Calculated properties

We ran r2SCAN+D3(BJ) on Zr4N4AtI3 (P-1) and found that its E_f is -1.8 eV/atom. We ran r2SCAN on Cu4NiAl5 (P4/mmm) and found that its E_f is -0.3 eV/atom. When MoTaNb2W4 (C2/m) is calculated with r2SCAN, the E_f is -0.1 eV/atom. When CuSbTe3 (Cmc21) is calculated with r2SCAN, the E_f is -0.1 eV/atom. We ran vdW-DF-C09 on AgIn2LaBi2 (P-3m1) and found that its E_f is -0.2 eV/atom. When Hf7AlC2N2 (Pmm2) is calculated with SCAN (remark: doubtful: it includes the strain energy of another functional's geometry), the E_f is -0.9 eV/atom. When Zr2N2Te (P-3m1) is calculated with HSE06 (remark: doubtful: it includes the strain energy of another functional's geometry), the E_f is -1.6 eV/atom. When C3H6WN2O6 (P21/m) is calculated with r2SCAN (remark: doubtful: it includes the strain energy of another functional's geometry), the E_f is -0.6 eV/atom.